Relaxed structures from a DFT study of interstitial H near the interface of HfO2 on GaN(0001)

They can include metastable forms and reference structures, such as a clean host or a free molecule. Learned potentials proposed many of the starting structures, and made any amorphous part.

A periodic cell (Ga75H5Hf36N75O73, charge +1), relaxed in r2SCAN:
264
Lattice="11.4785 0 0 -0.4415 11.47 0 0.3635 -0.1144 23.3649" pbc="T T T"
N 6.705 0.428 0.074
N 8.931 2.61 0.053
N 5.768 3.385 0.056
N 2.549 3.985 0.119
N 10.966 4.729 0.12
N 4.876 6.391 0.117
N 10.238 7.878 0.091
N 0.983 10.262 0.104
N 0.562 1.606 0.154
N 1.822 7.033 0.152
N 6.992 8.647 0.202
N 4.15 9.353 0.216
N 7.998 5.647 0.26
N 9.318 10.936 0.321
N 3.657 0.985 0.365
Ga 4.359 4.574 0.723
Ga 0.541 8.438 0.705
Ga 8.809 9.086 0.728
Ga 8.472 0.855 0.777
Ga 10.712 2.922 0.802
Ga 7.539 3.796 0.772
Ga 1.243 5.271 0.809
Ga 9.826 6.111 0.819
Ga 5.832 10.091 0.848
Ga 2.783 10.604 0.771
Ga 5.382 1.634 0.87
Ga 2.235 2.206 0.901
Ga 6.626 6.868 0.945
Ga 3.535 7.609 0.906
Ga -0.349 11.401 0.98
N 8.461 0.77 2.744
N 7.568 3.822 2.743
N 4.436 4.579 2.716
N 0.505 8.401 2.706
N 8.876 9.142 2.723
N 5.372 1.548 2.799
N 2.259 2.263 2.831
N 10.669 3.009 2.775
N 1.347 5.324 2.766
N 9.772 6.106 2.773
N 6.658 6.862 2.846
N 3.569 7.627 2.825
N 5.818 9.983 2.797
N 2.721 10.673 2.759
N -0.381 11.426 2.874
Ga 6.707 0.281 3.428
Ga 3.602 0.984 3.409
Ga 8.896 2.542 3.406
Ga 5.791 3.341 3.394
Ga 2.688 4.065 3.405
Ga 11.075 4.805 3.415
Ga 8.015 5.593 3.426
Ga 4.882 6.339 3.431
Ga 1.785 7.112 3.405
Ga 10.218 7.899 3.383
Ga 7.125 8.673 3.413
Ga 4.049 9.426 3.409
Ga 0.972 10.147 3.427
Ga 9.303 10.92 3.409
Ga 0.494 1.757 3.464
N 5.803 3.315 5.348
N 6.701 0.246 5.37
N 3.599 0.994 5.359
N 0.493 1.766 5.404
N 8.898 2.532 5.37
N 2.702 4.069 5.364
N 11.087 4.821 5.378
N 8.011 5.597 5.378
N 4.907 6.359 5.376
N 1.807 7.116 5.368
N 10.213 7.889 5.354
N 7.13 8.653 5.369
N 4.043 9.41 5.365
N 0.948 10.163 5.382
N 9.323 10.931 5.365
Ga 11.533 -0.03 6.002
Ga 8.463 0.743 6.014
Ga 5.37 1.517 5.97
Ga 2.273 2.272 5.984
Ga 10.656 3.046 6.038
Ga 7.574 3.808 5.995
Ga 4.472 4.576 5.99
Ga 1.372 5.335 6.012
Ga 9.778 6.111 6.014
Ga 6.677 6.875 6.006
Ga 3.577 7.633 6
Ga 0.489 8.386 6.023
Ga 8.892 9.155 6.022
Ga 5.806 9.927 5.999
Ga 2.718 10.679 5.998
N 5.383 1.498 7.912
N 2.28 2.271 7.932
N 7.587 3.8 7.949
N 4.488 4.574 7.935
N 5.804 9.918 7.949
N 2.715 10.678 7.947
N 11.538 -0.015 7.96
N 8.471 0.727 7.97
N 10.672 3.05 8.014
N 1.379 5.335 7.983
N 9.777 6.107 7.981
N 6.677 6.878 7.97
N 3.575 7.63 7.965
N 0.483 8.384 7.985
N 8.897 9.159 7.984
Ga 3.618 1.001 8.539
Ga 5.808 3.279 8.531
Ga 2.728 4.049 8.547
Ga 6.693 0.223 8.58
Ga 0.534 1.752 8.601
Ga 8.894 2.507 8.588
Ga 11.093 4.85 8.646
Ga 8.003 5.596 8.582
Ga 4.904 6.359 8.586
Ga 1.815 7.123 8.611
Ga 7.13 8.669 8.624
Ga 4.045 9.414 8.591
Ga 0.942 10.182 8.573
Ga 9.354 10.931 8.645
Ga 10.195 7.884 8.659
N 6.705 0.212 10.53
N 3.645 1.003 10.467
N 5.817 3.26 10.46
N 2.769 4.036 10.488
N 7.98 5.587 10.537
N 0.942 10.191 10.514
N 0.571 1.761 10.582
N 8.898 2.485 10.566
N 4.881 6.36 10.557
N 1.796 7.116 10.604
N 10.185 7.88 10.629
N 7.123 8.686 10.579
N 4.038 9.419 10.55
N 9.38 10.935 10.617
N 11.103 4.861 10.666
Ga 2.378 2.267 11.13
Ga 10.681 3.029 11.08
Ga 7.55 3.783 11.057
Ga 4.531 4.534 11.115
Ga 1.47 5.275 11.139
Ga 6.671 6.902 11.108
Ga 0.468 8.447 11.145
Ga 2.713 10.714 11.091
Ga 8.445 0.672 11.173
Ga 5.398 1.498 11.15
Ga 3.566 7.66 11.175
Ga 5.782 9.949 11.25
Ga 11.585 -0.028 11.259
Ga 9.695 6.119 11.317
Ga 8.876 9.163 11.357
O 10.625 2.796 12.936
O 7.525 3.674 12.931
O 4.834 4.263 12.948
O 2.09 5.248 12.949
H 8.831 9.251 12.911
O 2.55 10.986 12.892
O 5.368 1.308 12.957
O 2.537 2.371 13.031
O 6.42 6.938 12.963
O 0.641 8.618 13.029
O 0.367 0.052 13.133
O 8.307 0.614 13.107
O 9.205 6.217 13.094
O 3.399 7.879 13.071
O 5.686 9.937 13.117
Hf 8.84 2.47 13.902
Hf 1.558 7.022 13.891
Hf 0.716 1.888 13.976
Hf 6.475 5.124 14.073
Hf 5.17 8.038 14.111
Hf 3.942 0.826 14.16
Hf 3.379 4.333 14.34
Hf 1.289 10.161 14.369
O 4.74 6.089 14.624
Hf 6.898 11.078 14.629
O 11.441 5.978 14.667
Hf 9.438 6.171 15.026
O 6.767 8.995 15.026
O 8.982 4.096 15.065
O 1.916 0.761 15.153
O 1.53 3.368 15.21
O 3.184 10.381 15.201
O 10.487 1.802 15.343
O 2.426 5.87 15.414
O 5.599 0.444 15.528
O 3.989 2.535 15.475
O 1.555 8.247 15.5
O 7.796 1.733 15.557
O 7.446 6.314 15.584
O 6.018 4.118 15.751
O -0.121 10.122 15.809
O 8.564 10.7 15.841
Hf 0.671 4.891 16.293
O 9.691 7.915 16.257
O 4.394 8.344 16.341
Hf 10.751 0.171 16.659
Hf 6.004 2.258 16.681
Hf 7.868 8.869 16.664
Hf 9.345 3.102 16.915
O 10.012 5.219 16.875
H 5.159 8.037 16.886
Hf 4.228 10.543 16.909
Hf 2.484 2.25 17.051
Hf 2.832 7.024 17.09
O 6.261 10.205 17.139
Hf -0.01 8.588 17.225
O 4.613 5.86 17.323
O 2.395 4.422 17.402
Hf 6.64 5.472 17.41
O 11.427 3.46 17.488
O 0.716 6.556 17.478
O 0.868 1.126 17.568
O 7.513 3.474 17.598
O 3.501 0.544 17.727
O 6.758 7.552 17.863
O 1.987 8.849 17.924
O 9.791 1.396 18.03
O 4.414 2.852 18.091
O 10.591 10.199 18.187
O 6.025 0.884 18.293
O 8.169 9.557 18.676
Hf 3.823 4.709 18.842
Hf 10.363 5.697 18.845
O 8.396 5.916 18.75
O 4.412 9.828 18.842
O 3.025 6.691 19.114
O 10.568 7.701 19.105
Hf 11.521 2.25 19.17
Hf 6.363 10.589 19.179
O 2.128 2.726 19.308
O 5.861 4.884 19.263
O 10.079 3.759 19.548
Hf 4.281 1.188 19.644
Hf 7.797 7.625 19.727
Hf 2.84 8.941 19.743
Hf 9.628 10.485 19.947
O 11.395 0.561 20.298
O 8.334 0.182 20.419
O 2.34 10.739 20.366
O 6.385 8.958 20.468
O 5.688 0.093 20.735
O 5.537 2.529 20.671
O 1.342 5.123 20.776
O 1.352 7.917 20.893
O 3.89 4.692 20.98
O 10.037 5.915 21.03
O 9.018 8.714 20.954
O 3.99 7.919 21.122
O 7.925 3.44 21.239
Hf 6.135 4.43 21.185
O 6.855 6.479 21.183
O 2.934 1.511 21.334
O 11.626 2.851 21.25
Hf 10.835 7.841 21.301
O 11.125 9.877 21.259
Hf 7.076 1.361 21.502
Hf 2.089 3.354 21.48
Hf 2.625 6.442 21.453
Hf 1.423 -0.048 21.625
Hf 9.971 3.94 21.626
Hf 5.742 8.045 22.107
H 8.265 5.773 22.634
H 3.974 0.971 22.712
H 9.785 10.818 22.674

A periodic cell (Ga75H5Hf36N75O73, charge +1), relaxed in r2SCAN:
264
Lattice="11.4785 0 0 -0.4415 11.47 0 0.3635 -0.1144 23.3649" pbc="T T T"
N 8.933 2.588 0.047
N 6.717 0.416 0.101
N 5.79 3.343 0.053
N 2.565 3.969 0.098
N 10.97 4.72 0.127
N 4.899 6.366 0.087
N 1.829 7.021 0.134
N 10.241 7.873 0.1
N 0.985 10.246 0.116
N 0.565 1.579 0.167
N 6.996 8.633 0.198
N 4.163 9.337 0.211
N 8.008 5.631 0.262
N 9.323 10.922 0.336
N 3.66 0.966 0.358
Ga 4.378 4.548 0.704
Ga 0.551 8.426 0.71
Ga 8.808 9.077 0.738
Ga 8.479 0.835 0.798
Ga 10.72 2.902 0.799
Ga 7.55 3.78 0.777
Ga 1.258 5.255 0.795
Ga 9.832 6.104 0.826
Ga 5.836 10.075 0.848
Ga 2.79 10.583 0.766
Ga 5.383 1.604 0.886
Ga 2.241 2.193 0.889
Ga 6.633 6.855 0.94
Ga 3.553 7.592 0.883
Ga -0.344 11.377 0.996
N 7.575 3.805 2.746
N 4.448 4.561 2.702
N 0.513 8.383 2.708
N 8.88 9.127 2.73
N 8.468 0.755 2.76
N 5.375 1.53 2.811
N 2.267 2.248 2.823
N 10.674 2.994 2.771
N 1.358 5.306 2.754
N 9.778 6.092 2.776
N 6.664 6.846 2.842
N 3.579 7.606 2.809
N 5.825 9.966 2.799
N 2.729 10.655 2.757
N -0.375 11.408 2.888
Ga 6.711 0.263 3.434
Ga 3.605 0.967 3.411
Ga 8.903 2.528 3.412
Ga 5.798 3.325 3.396
Ga 2.7 4.048 3.398
Ga 11.085 4.79 3.408
Ga 8.02 5.578 3.427
Ga 4.889 6.32 3.425
Ga 1.797 7.093 3.398
Ga 10.225 7.885 3.386
Ga 7.128 8.655 3.416
Ga 4.056 9.406 3.405
Ga 0.983 10.129 3.429
Ga 9.308 10.904 3.418
Ga 0.503 1.743 3.461
N 5.807 3.3 5.35
N 6.704 0.228 5.375
N 3.604 0.978 5.361
N 0.502 1.753 5.401
N 8.903 2.519 5.375
N 2.711 4.053 5.36
N 11.096 4.807 5.371
N 8.015 5.582 5.378
N 4.912 6.34 5.372
N 1.817 7.1 5.362
N 10.22 7.874 5.355
N 7.132 8.636 5.37
N 4.049 9.392 5.364
N 0.957 10.148 5.383
N 9.328 10.916 5.371
Ga 8.465 0.729 6.016
Ga 5.374 1.502 5.973
Ga 2.281 2.258 5.987
Ga 10.664 3.033 6.032
Ga 7.575 3.795 5.998
Ga 4.479 4.56 5.997
Ga 1.382 5.32 6.007
Ga 9.784 6.094 6.008
Ga 6.68 6.858 6.007
Ga 3.585 7.615 6
Ga 0.498 8.37 6.019
Ga 8.894 9.138 6.02
Ga 5.81 9.909 6.004
Ga 2.726 10.664 6.002
Ga 11.099 11.427 5.997
N 5.387 1.483 7.915
N 2.289 2.256 7.937
N 4.495 4.557 7.944
N 11.542 -0.025 7.951
N 8.47 0.713 7.971
N 10.677 3.038 8.006
N 7.585 3.787 7.953
N 1.388 5.322 7.978
N 9.78 6.09 7.974
N 6.678 6.862 7.97
N 3.584 7.612 7.966
N 0.492 8.371 7.981
N 8.896 9.143 7.978
N 5.806 9.901 7.956
N 2.723 10.668 7.952
Ga 5.809 3.256 8.549
Ga 6.693 0.207 8.588
Ga 3.63 0.989 8.553
Ga 0.538 1.742 8.594
Ga 8.898 2.496 8.578
Ga 2.733 4.037 8.553
Ga 11.101 4.838 8.636
Ga 8.005 5.584 8.581
Ga 4.91 6.342 8.601
Ga 1.825 7.109 8.612
Ga 10.198 7.87 8.642
Ga 7.131 8.649 8.631
Ga 4.046 9.396 8.596
Ga 0.946 10.174 8.564
Ga 9.359 10.915 8.63
N 6.705 0.189 10.54
N 3.662 0.994 10.489
N 8.902 2.476 10.55
N 5.818 3.228 10.484
N 2.77 4.024 10.495
N 7.983 5.576 10.533
N 0.94 10.191 10.503
N 0.573 1.759 10.574
N 4.885 6.341 10.575
N 1.805 7.107 10.605
N 10.186 7.87 10.604
N 7.123 8.663 10.588
N 4.032 9.403 10.556
N 9.385 10.918 10.595
N 11.113 4.851 10.652
Ga 7.557 3.773 11.046
Ga 8.457 0.661 11.143
Ga 2.379 2.254 11.129
Ga 10.678 3.025 11.071
Ga 4.533 4.513 11.13
Ga 1.476 5.268 11.145
Ga 6.675 6.882 11.147
Ga 0.466 8.439 11.11
Ga 2.71 10.703 11.092
Ga 11.578 -0.025 11.242
Ga 5.412 1.466 11.212
Ga 3.574 7.644 11.201
Ga 5.777 9.919 11.247
Ga 9.708 6.108 11.287
Ga 8.883 9.15 11.345
O 10.596 2.82 12.928
O 7.523 3.675 12.919
H 8.855 9.241 12.898
O 2.5 11.006 12.883
O 5.422 1.179 13.037
O 2.533 2.358 13.034
O 4.817 4.198 12.961
O 2.092 5.263 12.959
O 6.423 6.897 12.996
O 0.608 8.627 12.987
O 0.317 0.105 13.117
O 8.34 0.602 13.061
O 9.252 6.215 13.064
O 3.402 7.875 13.095
O 5.649 9.894 13.118
Hf 8.81 2.461 13.896
Hf 1.549 7.059 13.879
Hf 0.705 1.968 13.969
Hf 6.462 5.094 14.08
Hf 3.885 0.806 14.193
Hf 5.156 8.032 14.2
Hf 1.15 10.211 14.307
Hf 3.377 4.362 14.36
Hf 6.799 11.117 14.519
O 4.719 6.038 14.616
O 11.456 5.967 14.665
Hf 9.448 6.151 14.987
O 6.82 9.046 15.027
O 8.962 4.092 15.073
O 1.804 0.824 15.17
O 1.516 3.436 15.201
O 2.962 10.473 15.222
O 7.627 1.693 15.405
O 10.43 1.865 15.375
O 2.43 5.952 15.419
O 3.987 2.503 15.486
O 7.458 6.293 15.549
O 1.403 8.295 15.472
O 5.527 0.275 15.613
O 6.003 4.108 15.777
O 11.242 10.163 15.765
O 8.446 10.814 15.93
O 4.268 8.399 16.112
O 9.735 7.931 16.193
Hf 0.718 4.98 16.326
Hf 8.004 8.935 16.6
Hf 10.754 0.238 16.681
Hf 6.004 2.223 16.673
Hf 9.412 3.179 16.929
O 10.036 5.263 16.872
Hf 3.998 10.424 16.923
Hf 2.989 7.132 17.011
Hf 2.488 2.282 17.072
Hf 0.024 8.622 17.165
O 4.683 5.911 17.316
O 6.065 9.884 17.29
O 2.474 4.42 17.352
Hf 6.699 5.48 17.392
O 11.474 3.549 17.542
O 0.738 6.636 17.526
H 5.877 8.93 17.486
O 0.858 1.171 17.585
O 7.546 3.451 17.554
O 3.491 0.572 17.751
O 6.932 7.561 17.83
O 2.126 8.988 17.825
O 9.804 1.46 18.05
O 4.441 2.847 18.123
O 10.623 10.219 18.175
O 6.132 0.866 18.284
O 8.17 9.659 18.659
Hf 3.861 4.764 18.807
O 8.425 5.852 18.785
Hf 10.402 5.708 18.866
O 4.356 9.983 18.963
O 3.072 6.757 19.072
O 10.413 7.723 19.101
Hf 11.533 2.286 19.198
O 5.893 4.894 19.242
O 2.126 2.769 19.298
Hf 6.371 10.652 19.289
Hf 4.335 1.19 19.642
O 10.099 3.775 19.584
Hf 7.897 7.64 19.682
Hf 2.832 8.952 19.748
Hf 9.639 10.521 19.945
O 11.4 0.589 20.304
O 6.401 8.931 20.423
O 2.286 10.707 20.42
O 8.357 0.221 20.476
O 5.583 2.555 20.663
O 1.357 5.131 20.727
O 5.728 0.137 20.806
O 1.317 7.904 20.844
O 3.908 4.732 20.952
O 9.009 8.779 20.982
O 10.073 5.937 21.051
O 3.984 7.943 21.137
Hf 6.16 4.472 21.159
O 6.907 6.496 21.153
O 2.97 1.517 21.297
O 11.671 2.868 21.278
O 7.951 3.49 21.26
Hf 10.812 7.879 21.324
O 11.126 9.906 21.272
Hf 2.141 3.369 21.432
Hf 2.617 6.458 21.429
Hf 7.116 1.437 21.569
Hf 1.409 -0.026 21.65
Hf 10.003 3.961 21.65
Hf 5.774 8.03 22.074
H 8.273 5.757 22.636
H 3.996 0.95 22.704
H 9.782 10.805 22.689

A periodic cell (Ga75H5Hf36N75O73, charge -1), relaxed in r2SCAN:
264
Lattice="11.4785 0 0 -0.4415 11.47 0 0.3635 -0.1144 23.3649" pbc="T T T"
N 6.717 0.417 0.122
N 8.946 2.582 0.072
N 5.787 3.352 0.074
N 2.577 3.948 0.103
N 10.233 7.858 0.096
N 0.965 10.238 0.132
N 0.546 1.574 0.219
N 10.965 4.696 0.157
N 4.864 6.382 0.212
N 1.832 7.013 0.165
N 7.991 5.634 0.286
N 7 8.62 0.315
N 4.137 9.349 0.307
N 3.65 0.967 0.358
N 9.31 10.912 0.374
Ga 4.381 4.553 0.718
Ga 0.534 8.415 0.697
Ga 8.476 0.834 0.804
Ga 10.72 2.893 0.835
Ga 7.551 3.776 0.768
Ga 1.257 5.235 0.781
Ga 9.827 6.097 0.816
Ga 8.819 9.058 0.764
Ga 2.758 10.595 0.784
Ga 5.378 1.61 0.874
Ga 2.231 2.186 0.894
Ga 5.846 10.097 0.893
Ga 6.619 6.84 0.983
Ga 3.527 7.586 0.954
Ga -0.352 11.366 1.011
N 4.442 4.554 2.729
N 0.506 8.378 2.716
N 8.464 0.754 2.775
N 5.369 1.529 2.812
N 2.263 2.246 2.834
N 10.669 2.991 2.802
N 7.574 3.802 2.753
N 1.355 5.3 2.757
N 9.775 6.088 2.781
N 8.883 9.123 2.761
N 5.82 9.971 2.838
N 2.715 10.663 2.78
N 6.662 6.835 2.888
N 3.565 7.61 2.87
N -0.382 11.402 2.909
Ga 6.707 0.272 3.445
Ga 3.601 0.971 3.414
Ga 8.896 2.526 3.419
Ga 5.795 3.323 3.394
Ga 2.694 4.046 3.401
Ga 11.082 4.79 3.407
Ga 8.022 5.571 3.436
Ga 4.882 6.314 3.441
Ga 1.781 7.087 3.409
Ga 10.223 7.878 3.392
Ga 7.126 8.65 3.423
Ga 4.046 9.415 3.419
Ga 0.972 10.124 3.435
Ga 9.302 10.902 3.428
Ga 0.501 1.737 3.466
N 6.702 0.234 5.385
N 3.603 0.982 5.365
N 0.499 1.752 5.406
N 8.899 2.519 5.382
N 5.808 3.3 5.352
N 2.706 4.054 5.365
N 11.092 4.808 5.374
N 8.016 5.581 5.388
N 4.909 6.341 5.388
N 1.807 7.1 5.372
N 10.216 7.874 5.363
N 7.13 8.639 5.382
N 4.045 9.399 5.377
N 0.952 10.148 5.39
N 9.323 10.918 5.38
Ga 8.463 0.731 6.021
Ga 5.372 1.506 5.974
Ga 2.277 2.259 5.982
Ga 10.661 3.034 6.03
Ga 7.575 3.796 6
Ga 4.476 4.559 5.993
Ga 1.376 5.32 6.007
Ga 9.782 6.094 6.012
Ga 6.68 6.859 6.009
Ga 3.579 7.618 5.997
Ga 0.492 8.371 6.022
Ga 8.891 9.139 6.024
Ga 5.808 9.913 6.005
Ga 2.721 10.669 6.001
Ga 11.094 11.427 5.998
N 11.538 -0.023 7.948
N 5.388 1.49 7.912
N 2.285 2.259 7.925
N 7.589 3.793 7.949
N 4.495 4.56 7.936
N 2.721 10.675 7.946
N 8.47 0.717 7.97
N 10.675 3.041 8
N 1.383 5.326 7.971
N 9.779 6.096 7.973
N 6.681 6.866 7.97
N 3.581 7.62 7.957
N 0.488 8.378 7.977
N 8.895 9.15 7.979
N 5.806 9.907 7.953
Ga 3.627 0.997 8.543
Ga 5.815 3.264 8.54
Ga 2.73 4.039 8.536
Ga 6.693 0.213 8.586
Ga 0.537 1.743 8.589
Ga 8.897 2.499 8.578
Ga 11.097 4.84 8.632
Ga 8.008 5.588 8.585
Ga 4.908 6.348 8.588
Ga 1.822 7.115 8.601
Ga 10.197 7.877 8.641
Ga 7.13 8.656 8.629
Ga 4.045 9.403 8.589
Ga 0.945 10.18 8.561
Ga 9.358 10.921 8.637
N 6.707 0.201 10.527
N 3.659 1.009 10.466
N 8.903 2.48 10.54
N 5.831 3.244 10.465
N 2.764 4.03 10.464
N 7.991 5.582 10.533
N 4.032 9.412 10.54
N 0.944 10.2 10.49
N 0.573 1.759 10.554
N 11.106 4.854 10.634
N 4.883 6.35 10.55
N 1.801 7.117 10.575
N 10.189 7.881 10.593
N 7.124 8.674 10.577
N 9.385 10.928 10.596
Ga 2.374 2.263 11.123
Ga 10.683 3.024 11.058
Ga 7.567 3.778 11.055
Ga 4.525 4.52 11.095
Ga 1.468 5.277 11.114
Ga 6.675 6.889 11.13
Ga 0.471 8.451 11.103
Ga 2.714 10.717 11.082
Ga 11.585 -0.022 11.247
Ga 8.454 0.669 11.155
Ga 5.408 1.485 11.187
Ga 3.569 7.651 11.183
Ga 5.776 9.934 11.244
Ga 9.717 6.122 11.292
Ga 8.883 9.156 11.345
O 10.613 2.795 12.899
O 7.564 3.68 12.928
O 4.787 4.179 12.903
O 2.05 5.273 12.905
H 8.856 9.246 12.892
O 2.503 11.05 12.854
O 5.415 1.237 12.992
O 2.509 2.397 13.004
O 6.434 6.892 12.961
O 0.62 8.642 12.963
O 0.33 0.089 13.108
O 8.333 0.617 13.06
O 9.31 6.266 13.066
O 3.399 7.875 13.056
O 5.641 9.922 13.097
Hf 8.849 2.46 13.917
Hf 1.533 7.056 13.865
Hf 0.695 1.943 13.978
Hf 6.409 5.074 14.035
Hf 3.918 0.832 14.189
Hf 5.158 8.04 14.16
Hf 3.324 4.336 14.299
Hf 1.219 10.205 14.314
O 4.71 6.022 14.564
Hf 6.823 11.125 14.553
O 11.46 5.995 14.69
Hf 9.454 6.175 14.999
O 6.817 9.053 14.974
O 9.177 4.075 15.069
O 3.067 10.466 15.146
O 1.871 0.833 15.151
O 1.485 3.453 15.154
O 10.48 1.789 15.339
O 3.952 2.556 15.419
O 2.444 5.924 15.354
O 7.468 6.166 15.438
O 1.45 8.329 15.412
O 7.721 1.723 15.457
O 5.557 0.375 15.556
O 6.034 4.051 15.734
O 11.327 10.179 15.785
O 8.495 10.825 15.857
O 4.314 8.357 16.025
O 9.703 7.956 16.213
Hf 0.719 4.981 16.346
Hf 10.732 0.178 16.684
Hf 6.025 2.197 16.691
Hf 7.839 9.005 16.664
Hf 9.454 3.149 16.921
Hf 4.075 10.324 16.892
Hf 2.481 2.258 17.003
O 10.04 5.297 16.973
Hf 3.027 7.095 16.963
Hf -0.016 8.556 17.125
O 6.068 10.093 17.213
O 2.468 4.416 17.328
Hf 6.684 5.422 17.322
O 4.688 5.859 17.273
O 11.506 3.442 17.446
O 0.923 6.699 17.352
O 3.584 0.632 17.583
O 0.896 1.087 17.594
O 7.6 3.494 17.553
O 7.068 7.41 17.611
O 2.346 8.984 17.745
O 9.821 1.444 18.034
O 4.473 2.88 18.058
O 10.502 10.142 18.159
O 6.211 0.988 18.38
O 8.044 9.625 18.683
Hf 3.85 4.744 18.792
Hf 10.196 5.735 18.974
O 8.307 5.926 19.018
O 4.196 10.346 19.042
O 3.085 6.724 19.071
O 10.83 7.637 19.067
H 5.778 8.528 19.053
Hf 11.572 2.237 19.16
O 5.892 4.899 19.202
O 2.18 2.792 19.276
Hf 6.247 10.54 19.28
Hf 4.413 1.178 19.518
O 10.156 3.742 19.564
Hf 7.439 7.722 19.66
Hf 2.854 8.913 19.715
Hf 9.542 10.458 19.94
O 11.345 0.533 20.25
O 1.973 10.498 20.363
O 8.372 0.233 20.471
O 5.572 2.578 20.65
O 9.021 8.533 20.71
O 5.704 0.182 20.845
O 3.943 4.715 20.946
O 1.405 5.1 20.866
O 1.379 7.895 20.902
O 6.584 9.294 20.947
Hf 6.185 4.45 21.101
O 10.147 5.864 21.13
O 4.021 7.983 21.129
O 2.92 1.379 21.24
O 6.659 6.554 21.181
O 0.26 2.798 21.263
O 7.987 3.497 21.265
Hf 10.84 7.846 21.259
Hf 2.219 3.317 21.399
O 10.934 9.887 21.383
Hf 7.115 1.394 21.53
Hf 2.67 6.455 21.461
Hf 1.324 -0.045 21.615
Hf 10.067 3.895 21.652
Hf 5.729 8.121 22.204
H 3.973 0.925 22.7
H 8.281 5.745 22.656
H 9.785 10.77 22.727
